| Crystal | Space group | System | Functional | Remark | Surface energy per unit area [J/m^2] | observed |
|---|---|---|---|---|---|---|
| wurtzite CdO | P63mc | (10-10) surface, 9.3 Å film | r²SCAN | doubtful: it includes the strain energy of another functional's geometry | 0.97 | CdO (Fm-3m): mean surface energy = 0.5 J/m² (rough surface enthalpy from heat of dissolution of powder, heat of solution calorimetry) |
| Ti | Fm-3m | (001) surface, 6.2 Å film | PBEsol | - | 1.81 | Ti (phase not stated): mean surface energy = 1.7 J/m² (high temperature, printed temperature unit doubtful) |
| m-hafnium oxide(0 1 0) surface | - | 7.8-Å-thick slab | CHGNet 0.3.0 (machine-learned potential) | - | 1.83 | - |
| chalcopyrite copper gallium diselenide(1 1 0) surface | - | 8.0-Å-thick slab | SevenNet-l3i5 (machine-learned potential) | - | 0.35 | - |
| beta-silicon nitride(0001) surface | - | 5.9-Å-thick slab | PBEsol | doubtful: it includes the strain energy of another functional's geometry | 2.77 | Si3N4 (phase not stated): mean surface energy = 1.8 J/m² (clean powder surface) |
| ZrSSe(1 1 0) surface | Imma | 8.0-Å-thick slab | PBE | - | 0.42 | - |
| eta2-AlCu(1 0 0) surface | - | 8.8-Å-thick slab | EAM (force field) | - | 1.20 | - |
| tetragonal γ-lithium aluminate(0 0 1) surface | - | 4.7-Å-thick slab | PW91 | doubtful: it includes the strain energy of another functional's geometry | 1.73 | - |